cubic Ba$_{2}$TiSnO$_{6}$ (Fm$\bar{3}$m, no. 225), -0.75% biaxial strain in the (001) plane
functional: AM05
cell volume per atom: 13.4 Å3/atom

orthorhombic ordered Ta$_{1.5}$Nb$_{0.5}$WAg (Pmm2, no. 25)
functional: PBEsol+DMFT
calculated band gap: 0.00 eV

Sr2Pt3AuSn4 (P-4m2)
functional: DFT (PBEsol)
ΔH$_{f}$: -0.75 eV atom⁻¹

CuGe2SeTe2 (Imm2)
functional: PET-OMat-S (machine-learned potential)
remark: without LO-TO splitting
maximum zone-center phonon frequency (no LO-TO splitting): 220 1/cm

tetragonal Pd$_{9}$NiSn$_{2}$ (P4/mmm, no. 123)
functional: PET-OMat-S (machine-learned potential)
G$_{H}$: 45.85 GPa
isotropic Young's modulus in the Voigt–Reuss–Hill (VRH) scheme: 124.9 GPa
elastic constant C$_{11}$: 188.6 GPa
elastic constant C$_{12}$: 129.4 GPa
elastic constant C$_{13}$: 134.5 GPa
elastic constant C$_{33}$: 186.1 GPa

rhombohedral Ir$_{2}$Cu$_{5}$ (R$\bar{3}$m, no. 166)
functional: DFT (r2SCAN)
cell volume per atom: 12.6 Å3/atom

orthorhombic ordered W$_{0.75}$Mo$_{0.25}$N (Fdd2, no. 43)
functional: DFT (PBEsol)
cell volume per atom: 10.0 Å3/atom

rhombohedral CsSrCaO$_{6}$I (R3, no. 146)
functional: DSH
calculated lowest direct bandgap: 6.561 eV